First-principles data

r2SCAN+rVV10 run on monoclinic Bi2Fr2Pb (C2/m) finished: volume = 45.0 Å³/atom